{"formula": "methylated amorphous SiO₂ with 2.8 Si-CH₃/nm² and 1.4 OH/nm² (model of SiOCH)", "case": "reaction O-H* + Ru(acac)2(CO)2 → O-Ru(acac)(CO)2* + Hacac (Ru(acac)2(CO)2 = bis(acetylacetonato)dicarbonylruthenium) at a full inhibitor layer of bis(dimethylamino)dimethylsilane (bound by SiMe2(NMe2)2 + H* → SiC4H12N* + C2H7N; 0.7 per nm²), 1.45 nm² cell", "xc": "HSE06-D3(BJ)//r2SCAN+rVV10", "remark": "not checked against measurements; from a constrained structure, not a true saddle; one patch of a glass that a learned potential made; the slab may have a lower form", "E_TS − E(separated reactants) [eV]": 0.56, "activation barrier from the adsorbed state [eV]": 1.45, "ΔE_TS, inhibited minus uninhibited surface, each at its best site [eV]": 0.49}
{"formula": "amorphous Si3N4 with 4.3 NH2 and 4.3 NH per nm²", "case": "reaction [C2H3O2]* + Mo(CO)6 → [C2H3O2]Mo(CO)5* + CO at a full inhibitor layer of acetic acid (bound by AcOH + NH2* → C2H3O2* + NH3; 4.3 per nm²), less one molecule per cell,, 1.16 nm² cell", "xc": "ωB97M-V//r2SCAN+rVV10", "remark": "not checked against measurements; its edge-sharing tetrahedra may be unusually reactive; one patch of a glass that a learned potential made; the slab has a lower form", "E_TS − E(separated reactants) [eV]": 0.56, "activation barrier from the adsorbed state [eV]": 1.23, "ΔE, separated reactants → adsorbed products [eV]": -0.10, "overall energy change of reaction from isolated reactants to isolated products [eV]": 0.08}
{"formula": "pristine W(110)", "case": "reaction [C4H10O3P]H* + MoO2Cl2 → [C4H10O3P]MoOCl2(OH)* at a full inhibitor layer of butylphosphonic acid (bound by BuPO3H2 → PC4H10O3* + ½ H2; 5.4 per nm²), 1.48 nm² cell", "xc": "r2SCAN+rVV10", "remark": "not checked against measurements", "E_TS − E(separated reactants) [eV]": -0.47, "ΔE, separated reactants → adsorbed products [eV]": -0.76}
{"formula": "amorphous HfO₂ with 6.7 OH/nm²", "case": "reaction [C6H5S]* + HfCp(NMe2)3 → NMe2* + [C6H5S]Hf(C5H5)(NMe2)2 (HfCp(NMe2)3 = (cyclopentadienyl)tris(dimethylamido)hafnium) at a full inhibitor layer of benzenethiol (bound by PhSH + OH* → C6H5S* + H2O; 4.2 per nm²), less one molecule per cell,, 1.19 nm² cell", "xc": "rev-vdW-DF2//r2SCAN+rVV10", "remark": "not checked against measurements; from a constrained structure, not a true saddle; one patch of a glass that a learned potential made", "E_TS − E(separated reactants) [eV]": 0.92, "activation barrier from the adsorbed state [eV]": 1.69}
{"formula": "pristine Mo(110)", "case": "reaction MoCl5 → MoCl4* + Cl* at a full inhibitor layer of acetylacetone (enol) (bound by Hacac → C5H7O2* + ½ H2; 3.3 per nm²), 1.54 nm² cell", "xc": "r2SCAN+rVV10", "remark": "not checked against measurements; the top may be a constrained point on the way into the layer", "E_TS − E(separated reactants) [eV]": -0.92}
{"formula": "amorphous RuO₂ film on Ru(0001) bearing 3.8 OH/nm² (model of the native oxide on Ru)", "case": "reaction O-H* + Ru(tmm)(CO)3 → O-Ru(CO)3(tmm·H)* (Ru(tmm)(CO)3 = tricarbonyl(trimethylenemethane)ruthenium) at a full inhibitor layer of butanethiol (bound by BuSH + OH* → C4H9S* + H2O; 3.8 per nm²), less one molecule per cell,, 1.57 nm² cell", "xc": "rev-vdW-DF2//r2SCAN+rVV10", "remark": "not checked against measurements; a higher saddle may lie on the way; an unconfirmed saddle; its electronic state is in doubt; one patch of a glass that a learned potential made; the reference layer relaxed to a lower form", "E_TS − E(separated reactants) [eV]": 1.38, "activation barrier from the adsorbed state [eV]": 1.88, "ΔE_TS, inhibited minus uninhibited surface, each at its best site [eV]": 1.28}
{"formula": "pristine (100) surface of TiN", "case": "reaction [C6H18NSi2]* + Ru(EtCp)2 → EtCp* + [C6H18NSi2]Ru(EtCp)* (Ru(EtCp)2 = bis(ethylcyclopentadienyl)ruthenium) at a full inhibitor layer of hexamethyldisilazane (bound by SiMe3(NHSiMe3) → Si2C6H18N* + ½ H2; 1.7 per nm²), less one molecule per cell,, 1.78 nm² cell", "xc": "rev-vdW-DF2//r2SCAN+rVV10", "remark": "not checked against measurements; from a constrained structure, not a true saddle; its electronic state is in doubt", "E_TS − E(separated reactants) [eV]": 2.34, "activation barrier from the adsorbed state [eV]": 3.49}
{"formula": "amorphous Al₂O₃ with 7.2 OH/nm²", "case": "reaction O-[C4H12NSi]* + AlMe2(OiPr) → O-AlMe(OiPr)* + [C4H12NSi]Me (AlMe2(OiPr) = isopropoxodimethylaluminium) at a full inhibitor layer of bis(dimethylamino)dimethylsilane (bound by SiMe2(NMe2)2 + H* → SiC4H12N* + C2H7N; 1.8 per nm²), 1.11 nm² cell", "xc": "HSE06-D3(BJ)//r2SCAN+rVV10", "remark": "not checked against measurements; one patch of a glass that a learned potential made; the slab has a lower form", "E_TS − E(separated reactants) [eV]": 0.73, "activation barrier from the adsorbed state [eV]": 2.65, "ΔE, separated reactants → adsorbed products [eV]": -1.17, "overall energy change of reaction from isolated reactants to isolated products [eV]": 0.15}
{"formula": "pristine Ru(0001)", "case": "reaction Ru(tmm)(CO)3 → C7H5O3Ru* + H* (by C-H scission; Ru(tmm)(CO)3 = tricarbonyl(trimethylenemethane)ruthenium) at a full inhibitor layer of 1,2,4-triazole (bound by triazole → C2H3N3*; 3.8 per nm²), 1.57 nm² cell", "xc": "optB88-vdW//r2SCAN+rVV10", "remark": "not checked against measurements", "E_TS − E(separated reactants) [eV]": 0.65, "activation barrier from the adsorbed state [eV]": 1.44, "ΔE_TS, inhibited minus uninhibited surface, each at its best site [eV]": 3.38, "ΔE, separated reactants → adsorbed products [eV]": -0.03}
{"formula": "pristine Cu(111)", "case": "reaction HfCpCl3 → Hf(C5H5)Cl2* + Cl* (HfCpCl3 = trichloro(cyclopentadienyl)hafnium) at a full inhibitor layer of butanethiol (bound by BuSH → C4H9S* + ½ H2; 6.1 per nm²), less one molecule per cell,, 1.48 nm² cell", "xc": "optB88-vdW//r2SCAN+rVV10", "remark": "not checked against measurements", "E_TS − E(separated reactants) [eV]": 2.05, "activation barrier from the adsorbed state [eV]": 2.81, "ΔE_TS, inhibited minus uninhibited surface, each at its best site [eV]": 2.68}
{"formula": "bare Pt(111)", "case": "reaction Hf(NMe2)4 → C8H23HfN4* + H* (by C-H scission; Hf(NMe2)4 = tetrakis(dimethylamido)hafnium) at a full inhibitor layer of trimethoxy(propyl)silane (bound by Si(nPr)(OMe)3 → SiC6H15O3* + ½ H2; 1.8 per nm²), less one molecule per cell,, 1.67 nm² cell", "xc": "r2SCAN+rVV10", "remark": "not checked against measurements", "E_TS − E(separated reactants) [eV]": -2.63, "activation barrier from the adsorbed state [eV]": 0.88, "ΔE_TS, inhibited minus uninhibited surface, each at its best site [eV]": 0.89, "ΔE, separated reactants → adsorbed products [eV]": -3.51}